Simulation summary

A (10-10)-oriented surface of NiAs-type CrSb (3.5 Å thick) was studied in LDA (remark: doubtful: a reported test of magnetic order or of stability may not show what is said of it), where its spin polarisation near the Fermi level equals 17.29 %.

Within PBEsol, a Ti dopant on a Hf site in C15 HfZn2 (space group Fd-3m) (1 of 8 replaced) is found to have a spin polarisation near the Fermi level of -5.25 %.

IrPtAg2 (space group Pmm2) was studied in r2SCAN, where its spin polarisation near the Fermi level equals -10.09 % and its largest spin moment on one atom equals 0.333 μB.

A Cu dopant on a Ni site (next to 4 Co, 4 Ni and 4 Pt) in Co3Pt2Ni3 (space group P-4m2) (biaxial ε_∥ = +0.8% on (001), 16.7% Cu) was studied in LDA, where its spin polarisation near the Fermi level equals -40.88 % and its largest spin moment on one atom equals 1.590 μB.

A neutral Si vacancy in MoMn2Si (space group Fm-3m) (32-atom cell) was studied in rev-vdW-DF2 (remark: doubtful: the average over energy may be far from the value at the Fermi level itself, and can even change the other way), where its spin polarisation near the Fermi level equals -29.40 %.

A (111)-oriented surface of awaruite (Ni3Fe) (6.0 Å thick) was studied in WC (remark: doubtful), where its spin polarisation near the Fermi level equals -52.53 %.

Within PBE, the (100) surface of β-MnO2 (space group P42/mnm) (11.1 Å film) (remark: not the ground state; doubtful) is found to have a spin polarisation near the Fermi level of 97.71 %.

A (0001) slab of CrSn2 (around 7 angstroms thick, outermost chromium swapped out for tungsten) was studied in PBE, where its spin polarisation near the Fermi level equals -12.35 % and its largest spin moment on one atom equals 3.422 μB.